YCu₃O₆ (#186)
functional: r2SCAN
net spin moment: 0.00 μB per atom

KSr₅Ti₄V₂N₁₂ (#99)
functional: PBEsol
net spin moment: 0.00 μB per atom

Nb₂OTe₂ (#10)
functional: r2SCAN+rVV10
net spin moment: 0.01 μB per atom

Ag₅S₃ (#63)
functional: r2SCAN+rVV10
net spin moment: 0.00 μB per atom